Simulation summary

With DD-PBE0 on HSE06 geometries, we obtain for the Mg_Ga–Ga_i complex in β-Ga2O3 (+1 charge state, spin-1/2, at the Ga site with 6 O neighbors at an average distance of 2.00 Å, near-C1 symmetry) (remark: this charge is never the stable one) a net unpaired spin on all gallium atoms combined of 0.51 electrons, a net unpaired spin on all magnesium atoms combined of 0.00 electrons and a net unpaired spin on all oxygen atoms combined of 0.49 electrons.